molybdenum in P6/mmm was studied in PET-OMat-S (machine-learned potential), where its lowest optical phonon at the zone centre (negative if imaginary) equals -199.5 cm⁻¹.

NiW3 in Fm-3m was studied in MACE-MPA-0 (machine-learned potential), where its lowest optical phonon at the zone centre (negative if imaginary) equals 99.53 cm⁻¹.

Sn2Ge3Si3 in P3m1 was studied in SevenNet-l3i5 (machine-learned potential), where its lowest optical phonon at the zone centre (negative if imaginary) equals 41.31 cm⁻¹.

BaReO3 in P63mc was studied in MACE-MPA-0 (machine-learned potential) (remark: doubtful: it relaxed to a cell whose proportions differ from the given one's by over 8%), where its lowest optical phonon at the zone centre (negative if imaginary) equals -41.88 cm⁻¹.

Within rVV10, ScPbAsI2 in P-6m2 is found to have a lowest optical phonon at the zone centre (negative if imaginary) of -69.21 cm⁻¹.

Within DFT (LDA), a sheet of BiSbTe3 is found to have a lowest optical phonon at the zone centre (negative if imaginary) of 44.20 cm⁻¹.

B2 MgLa (biaxial ε∥ = -3%, (001) plane) was studied in DFT-PBE, where its lowest optical phonon at the zone centre (negative if imaginary) equals 198.3 cm⁻¹.

Within PET-OMat-S (machine-learned potential), WV6N7 in R-3 is found to have a lowest optical phonon at the zone centre (negative if imaginary) of -105.1 cm⁻¹.

Within DFT-PBEsol, Ta2O5 in I4/mmm is found to have a lowest optical phonon at the zone centre (negative if imaginary) of -176.9 cm⁻¹, a mean electronic relative permittivity of 4.195 and a long-wavelength refractive index (mean over directions) of 2.048. In experiments on Ta2O5 (phase not stated), the electronic permittivity is 4.84 (refractive index squared) and the refractive index is 2.28 (at 400 nm).

Within MACE-MPA-0 (machine-learned potential), Ca2ZrSnO6 in P4/mmm is found to have a lowest optical phonon at the zone centre (negative if imaginary) of -223.4 cm⁻¹.

InBPSb in R3m (at 3 GPa) was studied in PBE+D3(BJ), where its lowest optical phonon at the zone centre (negative if imaginary) equals 60.05 cm⁻¹.

MgZnAsI in P3m1 was studied in PBE+D3(BJ), where its lowest optical phonon at the zone centre (negative if imaginary) equals 29.07 cm⁻¹.

YSc2InN4 in I-4m2 (biaxial ε∥ = -0.75%, (001) plane) was studied in DFT-r2SCAN, where its lowest optical phonon at the zone centre (negative if imaginary) equals 146.0 cm⁻¹.

Within PET-MAD-S 1.6 (machine-learned potential), InGaNAs in P3m1 is found to have a lowest optical phonon at the zone centre (negative if imaginary) of 27.71 cm⁻¹.

Si3Sn in P-4m2 (+1.6% biaxial strain in the (001) plane, other dimensions held) was studied in DFT-PBE, where its lowest optical phonon at the zone centre (negative if imaginary) equals 103.1 cm⁻¹.

Zr3GeO8 in Amm2 was studied in MACE-MPA-0+D3(BJ) (machine-learned potential), where its lowest optical phonon at the zone centre (negative if imaginary) equals -36.95 cm⁻¹.